First-principles data

We ran GGA-PBE on orthorhombic barium manganese lead arsenide (BaMnPbAs) in #44 and found that its E_form is -0.4 eV/atom.